We ran rev-vdW-DF2 on a sheet of 2H-SnS2 (P-3m1) (3 layers) and found that its electron band mass is 0.40 m_e.
We ran r²SCAN on Fe₃Pd₄Ni intermetallic (C2/m) and found that its density of electronic states g(E) within roughly 0.4 eV on either side of the Fermi level is 0.647 states/eV per atom, its DOS spin polarization near EF is -61.41 % and its largest single-site spin moment (m_max) is 3.478 μ_B.
When δ-Al₃Pd₂ is calculated with optPBE-vdW, the density of electronic states g(E) within roughly 0.4 eV on either side of the Fermi level is 0.246 states/eV per atom.
When a La_{Ba} center in barium ruthenium nitride (Ba₂RuN₂) (I4/mmm) (1-in-10 replacement) is calculated with PET-MAD-S 1.6 (machine-learned potential), the substitution energy E_sub is -1.01 eV.